{"compound": "trigonal ordered Ta0.375Nb0.625N", "space_group": "P3m1", "method": "PBEsol", "electronic density of states near the Fermi level (within about 0.4 eV) [states/eV per atom]": 0.105}